Calculated properties

1. monoclinic HfO2 (P21/c), Ti_Hf–Li_i, total magnetic moment 1 μB for q = 0 and 2 μB for q = -1: DD-r2SCAN + one-dimensional multiphonon theory with HSE06 coupling (remark: from an extrapolated curve; near or past the s-wave limit, so it only shows fast capture; such values missed their lab check badly, and real capture can be far faster) direct multiphonon capture cross-section at 300 K (electron capture at charge 0) 1.7e-14 cm²
2. 4H-SiC, Si-site vanadium paired with a vacant C site, hexagonal-site C plus hexagonal-site Si, spin moment 1 μB at q = 0, 0 μB at q = -1: DD-r2SCAN + one-dimensional multiphonon theory with HSE06 coupling (remark: the spin is unsure; a lower electronic state was found; the carrier changes its orbital on the way; from an extrapolated curve; other routes probably dominate; such values missed their lab check badly, and real capture can be far faster) direct multiphonon capture cross-section at 300 K (hole capture at charge -1) 1.1e-19 cm²
3. wurtzite ZnO (P63mc), Cr on Zn's site, net spin 2 μB at charge +2 and 3 μB at charge +1: r2SCAN + one-dimensional multiphonon theory with HSE06 coupling (remark: from an extrapolated curve; other routes probably dominate; such values missed their lab check badly, and real capture can be far faster) direct multiphonon capture cross-section at 300 K (electron capture at charge +2) 1.2e-17 cm²
4. α-Al2O3, Y_Al–Va_O, N↑ − N↓ equivalent to 0 μB at q = +2 and 1 μB at q = +1, higher-lying local minimum at q = +2: r2SCAN + one-dimensional multiphonon theory with HSE06 coupling (remark: other routes probably dominate; such values missed their lab check badly, and real capture can be far faster) direct multiphonon capture cross-section at 300 K (hole capture at charge +1) 9.7e-23 cm²
5. c-Si, Bi_Si–Te_Si, total magnetic moment 1 μB for q = +2 and 0 μB for q = +1: HSE06 + one-dimensional multiphonon theory (remark: one charge is never the lowest (negative U); it has rearranged away from the named sites; the pair isn't bound at some charges; one vibration describes it poorly; such values missed their lab check badly, and real capture can be far faster) direct multiphonon capture cross-section at 300 K (hole capture at charge +1) 8.7e-18 cm², direct multiphonon capture cross-section at 150 K (hole capture at charge +1) 8.7e-20 cm², direct multiphonon capture cross-section at 450 K (hole capture at charge +1) 4e-17 cm², direct multiphonon capture coefficient at 300 K (hole capture at charge +1) 1.4e-10 cm³/s, activation energy of the capture cross-section near 300 K (hole capture at charge +1) 0.12 eV
6. beta-Si3N4 (P63/m), Va_N–H_i, on N bonded to 3 Si at 1.74 Å on average, magnetization 1 μB per cell at charge -1 and 0 μB per cell at charge -2, not the lowest-energy form at charge -1: r2SCAN + one-dimensional multiphonon theory with HSE06 coupling (remark: one charge is never the lowest (negative U); other routes probably dominate; such values missed their lab check badly, and real capture can be far faster) direct multiphonon capture cross-section at 300 K (electron capture at charge -1) 1.4e-23 cm²
7. alpha-quartz SiO2 (P3221), Ge on Si's site next to interstitial Na, net spin 1 μB at charge 0 and 0 μB at charge -1, in a metastable form at charge -1: HISS + one-dimensional multiphonon theory with HSE06 coupling (remark: one charge is never the lowest (negative U); such values missed their lab check badly, and real capture can be far faster) direct multiphonon capture cross-section at 300 K (electron capture at charge 0) 1e-14 cm²
8. 2H-AlN, Be_Al–Va_N, total magnetic moment 1 μB for q = +1 and 0 μB for q = 0: HSE06 + one-dimensional multiphonon theory (remark: such values missed their lab check badly, and real capture can be far faster) direct multiphonon capture cross-section at 300 K (hole capture at charge 0) 3.3e-17 cm², direct multiphonon capture cross-section at 150 K (hole capture at charge 0) 3.1e-17 cm², direct multiphonon capture cross-section at 450 K (hole capture at charge 0) 4e-17 cm², direct multiphonon capture coefficient at 300 K (hole capture at charge 0) 3.1e-10 cm³/s, activation energy of the capture cross-section near 300 K (hole capture at charge 0) 0.01 eV